DFT results

Q: What does transition-state theory with Eckart tunneling on r²SCAN-D4//ωB97X-D3(BJ) give for the gas-phase protolysis RuO(OH)F3 + H2O → RuO(OH)2F2 + HF (remark: the same calculation in ωB97M-V missed its lab check on rates)?
A: The decadic logarithm of the reaction rate constant in cm³ per molecule per second at 100 °C in the high-pressure limit is -14.0, the decadic logarithm of the reaction rate constant in cm³ per molecule per second at 200 °C in the high-pressure limit is -14.0, the decadic logarithm of the reaction rate constant in cm³ per molecule per second at 300 °C in the high-pressure limit is -14.0 and the decadic logarithm of the reaction rate constant in cm³ per molecule per second at 400 °C in the high-pressure limit is -14.0.

Q: What does r2SCAN give for an O atom (bonded to 3 Ga; 2.64 Å from the defect) at interstitial H (charge -1; as H on metal; nearest metals Ga at 1.6 Å, Ga at 2.1 Å, Ga at 2.5 Å, Ga at 3.0 Å and Ga at 3.7 Å) in amorphous oxide of Ga and Zn in the atomic ratio 5:1 (remark: such values missed their lab check; a learned potential made the glass; usually not the lowest form at this charge; includes a lasting rearrangement of the glass; the sign means little, as η is near 1)?
A: The NQCC C_Q for ¹⁷O is -4.62 MHz and the quadrupolar asymmetry parameter η_Q is 0.94.